First-principles data

Within r²SCAN, Y₃IrTe₂ in No. 164 (face: (0 1 2), element: Ir) is found to have a surface energy of the lowest termination of (012) of 0.65 J/m², a work function of the lowest termination of (012) of 3.30 eV and a share of Ir in (012) as seen from above of 14 %.